Calculated properties

formula	space group	case	method	result
Cr1 Fe1 O3	R32, No. 155	under biaxial strain of +2.25% in the (11-20) plane, other dimensions fixed	PBE	mean nearest-neighbor separation 1.978 Å; shortest Cr–neighbor distance in the first coordination shell 1.969 Å; longest Cr–neighbour distance in the first coordination sphere 2.065 Å
Gd1 In1	Pm-3m, No. 221	fixed CaIn cell	PBEsol	mean nearest-neighbor separation 3.288 Å; mean distance d_avg of the 8 nearest atoms from the Gd site 3.288 Å
Hf1 Re1 V1	Imma, No. 74	+2% strain along [100], no Poisson relaxation	PBEsol	mean nearest-neighbor separation 2.737 Å; shortest V–neighbor distance in the first coordination shell 2.596 Å; longest V–neighbour distance in the first coordination sphere 2.631 Å
Ge1 Si1 W1	Amm2, No. 38	+2% strain along [010], no Poisson relaxation	r2SCAN	mean nearest-neighbor separation 2.614 Å; shortest Ge–neighbor distance in the first coordination shell 2.598 Å; longest Ge–neighbour distance in the first coordination sphere 2.740 Å
C2 Si1 Ti1	P63mc, No. 186	fixed NbSiC2 cell	PBE	mean nearest-neighbor separation 1.975 Å; mean distance d_avg of the 4 nearest atoms from the Ti site 2.063 Å
InGa3Se3S	P3m1	+4.5% shear strain between [11-20] and [0001]	PBE+D3(BJ)	mean nearest-neighbor separation 2.487 Å; shortest Se–neighbor distance in the first coordination shell 2.484 Å; longest Se–neighbour distance in the first coordination sphere 2.608 Å
Nb2Ti6Si7Ge	Pmmm	+1.5% shear strain between [100] and [010]	r2SCAN	mean nearest-neighbor separation 2.596 Å; shortest Ti–neighbor distance in the first coordination shell 2.551 Å; longest Ti–neighbour distance in the first coordination sphere 2.940 Å
O5 Ru1 W1	I4mm, No. 107	[100]–[001] shear strain: +2.25%	PBEsol	mean nearest-neighbor separation 1.846 Å; shortest W–neighbor distance in the first coordination shell 1.794 Å; longest W–neighbour distance in the first coordination sphere 1.870 Å
Al2 Ga1 In1 P4	P-42m, No. 111	-3.6% strain along [001], no Poisson relaxation	PBE	mean nearest-neighbor separation 2.385 Å; shortest In–neighbor distance in the first coordination shell 2.510 Å; longest In–neighbour distance in the first coordination sphere 2.510 Å
TiTaRu2	P4/mmm	+3% shear strain between [100] and [001]	PBEsol	mean nearest-neighbor separation 2.634 Å; shortest Ru–neighbor distance in the first coordination shell 2.616 Å; longest Ru–neighbour distance in the first coordination sphere 3.265 Å
Ni3 Pt1	Cmmm, No. 65	[010]–[100] shear strain: +3%	PBE	mean nearest-neighbor separation 2.553 Å; shortest Pt–neighbor distance in the first coordination shell 2.553 Å; longest Pt–neighbour distance in the first coordination sphere 2.641 Å
Ag2 Co1 Cu1	Ama2, No. 40	+2% strain along [010], no Poisson relaxation	PBEsol	mean nearest-neighbor separation 2.564 Å; shortest Cu–neighbor distance in the first coordination shell 2.498 Å; longest Cu–neighbour distance in the first coordination sphere 3.072 Å
TiPtS2Se2	P-3m1	+3% biaxial strain in the (0001) plane, other dimensions held	rev-vdW-DF2	mean nearest-neighbor separation 2.510 Å; shortest S–neighbor distance in the first coordination shell 2.499 Å; longest S–neighbour distance in the first coordination sphere 2.499 Å
Ge2 Sc2 Te5	P-3m1, No. 164	[1-100]–[0001] shear strain: +2.25%	rev-vdW-DF2	mean nearest-neighbor separation 2.912 Å; shortest Sc–neighbor distance in the first coordination shell 2.841 Å; longest Sc–neighbour distance in the first coordination sphere 3.082 Å
N3 Nb1 Zr2	I4/mmm, No. 139	+1.5% strain along [001], no Poisson relaxation	PBE	mean nearest-neighbor separation 2.245 Å; shortest Nb–neighbor distance in the first coordination shell 2.266 Å; longest Nb–neighbour distance in the first coordination sphere 2.332 Å
tantalum diselenide	R3m, No. 160	fixed TaS2 cell	PBE+D3(BJ)	mean nearest-neighbor separation 2.555 Å; mean distance d_avg of the 3 nearest atoms from the Se site 2.556 Å
Pt1 S4 Ta1	P2/m, No. 10	fixed TaPtSe4 cell	PBE+D3(BJ)	mean nearest-neighbor separation 2.453 Å; mean distance d_avg of the 3 nearest atoms from the S site 2.473 Å
CuSe	-	sheet, on the lattice of FeSe	PBEsol	mean nearest-neighbor separation 2.412 Å; geometric thickness (center to center of the outermost atoms) 3.190 Å; mean distance d_avg of the 8 nearest atoms from the Cu site 2.486 Å
Al6 W1 Zr1	C2/m, No. 12	under biaxial strain of +2% in the (001) plane, other dimensions fixed	PBEsol	mean nearest-neighbor separation 2.728 Å; shortest W–neighbor distance in the first coordination shell 2.700 Å; longest W–neighbour distance in the first coordination sphere 2.940 Å
TaNbMo2P4	P3m1	+3.6% shear strain between [1-100] and [0001]	PBE	mean nearest-neighbor separation 2.455 Å; shortest Mo–neighbor distance in the first coordination shell 2.421 Å; longest Mo–neighbour distance in the first coordination sphere 2.525 Å
Bi1 Se4 V1	P-6m2, No. 187	[11-20]–[0001] shear strain: +4.5%	PBE+D3(BJ)	mean nearest-neighbor separation 2.712 Å; shortest Bi–neighbor distance in the first coordination shell 2.883 Å; longest Bi–neighbour distance in the first coordination sphere 2.884 Å
Ge4 Hf1 N8 Si1	C2/m, No. 12	-2.25% strain along [001], no Poisson relaxation	PBEsol	mean nearest-neighbor separation 1.915 Å; shortest N–neighbor distance in the first coordination shell 1.846 Å; longest N–neighbour distance in the first coordination sphere 2.102 Å
Fe2CoZn	P4/mmm	on the lattice of Fe2CoAl	PBE	mean nearest-neighbor separation 2.513 Å; mean distance d_avg of the 12 nearest atoms from the Zn site 2.566 Å
rutile cobalt(II) fluoride	-	fixed MnF2 cell	PBEsol	mean nearest-neighbor separation 2.116 Å; mean distance d_avg of the 6 nearest atoms from the Co site 2.117 Å